Task: estimate the PBE+D3(BJ) result for InGaSSe [R3m].
Answer: bulk modulus B0 30 GPa